Formula	Space group	Case	experiment	Theory	Result
GeO8Si3	#12	ε_[001] = +2%, uniaxial	-	r²SCAN	average electron effective mass 0.44 m₀
rhombohedral antimony triiodide	#148	biaxial ε_∥ = +0.5%, (0001) plane	unstrained SbI3 (R-3): static permittivity 9.1 (at 375 MHz)	PBE+D3(BJ)	ε(0) 16.4